Ba3CaPd2O6 in C2 was studied in revTPSS (remark: doubtful: it includes the strain energy of another functional's geometry), where its ΔEf equals -2.02 eV/atom.
Ni2CuAl3 in P4/mmm, #123 was studied in DFT-r2SCAN, where its ΔEf equals -0.54 eV/atom.
Within DFT (LDA), rhombohedral LaGaO3 in R-3c, #167 is found to have a ΔEf of -2.98 eV/atom.
Within PET-OMat-S (machine-learned potential), Sc2SiSe in R-3m is found to have a ΔEf of -1.17 eV/atom.
IrPdNi4Ge4Si2 in I4mm, #107 was studied in MACE-MPA-0 (machine-learned potential), where its ΔEf equals -0.21 eV/atom.
RhPCl2 in P3m1, #156 was studied in r2SCAN+D3(BJ), where its ΔEf equals -0.97 eV/atom.
Within DFT-HSE06, Ti4SiC2Sb in P-6m2, #187 (remark: doubtful: it includes the strain energy of another functional's geometry) is found to have a ΔEf of -0.83 eV/atom.
TaNi2Te2 in Pnma, #62 was studied in HSE06+D3(BJ) (remark: doubtful: it includes the strain energy of another functional's geometry), where its ΔEf equals -0.41 eV/atom.
Ti3Ni4Ge4 in Immm, #71 was studied in DFT-PBEsol, where its ΔEf equals -0.64 eV/atom.
Zr3Ti3SiAs2 in P-62m, #189 was studied in MACE-MPA-0 (machine-learned potential), where its ΔEf equals -0.95 eV/atom.
Within DFT-PBEsol, Au4Ag3In2 in C2/m, #12 is found to have a ΔEf of -0.13 eV/atom.
MgCd2Se2Te in P3m1, #156 was studied in PET-OMAD-S (machine-learned potential), where its ΔEf equals -0.70 eV/atom.
Within MACE-MPA-0 (machine-learned potential), V6B3C in C2/m, #12 is found to have a ΔEf of -0.50 eV/atom.
Within r2SCAN+rVV10, Ti6Fe2CoIr3 in I4mm, #107 (remark: doubtful: it includes the strain energy of another functional's geometry) is found to have a ΔEf of -0.66 eV/atom.
MgPb4Se5 in C2/m, #12 was studied in DFT-HSE06, where its ΔEf equals -0.74 eV/atom.
Within DFT-r2SCAN, CdMg2O3 in Cmc2_1, #36 (remark: doubtful: it includes the strain energy of another functional's geometry) is found to have a ΔEf of -2.33 eV/atom.
Fe2Co3Pd3 in P3m1, #156 was studied in SevenNet-0 (machine-learned potential), where its ΔEf equals 0.13 eV/atom.
MgHgGa2Al2S6Se2 in P1, #1 was studied in PET-OMat-S (machine-learned potential), where its ΔEf equals -0.84 eV/atom.
Within LAK, Tl5BiSe4 in C2/m, #12 (remark: doubtful: it includes the strain energy of another functional's geometry) is found to have a ΔEf of -0.46 eV/atom.
YAuCuSi2 in I-4m2, #119 was studied in r2SCAN+SOC (remark: doubtful: it includes the strain energy of another functional's geometry), where its ΔEf equals -0.65 eV/atom.
Ti3Ir2In3 in P-62m, #189 was studied in BEEF-vdW (remark: doubtful: it includes the strain energy of another functional's geometry), where its ΔEf equals -0.46 eV/atom.
Nb4SeS in Imma, #74 was studied in DFT-r2SCAN (remark: doubtful: it includes the strain energy of another functional's geometry), where its ΔEf equals -0.69 eV/atom.
RuH in Fm-3m was studied in DFT-PBEsol, where its ΔEf equals 0.04 eV/atom.
Within DFT-HSE06, Ti2CoZn in P4/mmm, #123 (remark: doubtful: it includes the strain energy of another functional's geometry) is found to have a ΔEf of -0.06 eV/atom.